Mo(110), with half a layer of O in threefold hollows (2×1), C atom (in C9H24N3Zr; bonded to 2 H, N, C and Zr) of reacted Zr(NEtMe)4 (split into C9H24N3Zr (on Mo and O) and C3H8N (on Mo)), coverage 0.55 per nm² by r2SCAN on r2SCAN+rVV10 geometries (remark: other products may be lower) -> ground-state Bader charge of C 0.30 e, C Bader charge (core-hole state, incl. hole charge) -0.79 e, Bader electron gain ΔN of the adsorbate in response to core ionization (overestimates the transferred charge) 0.50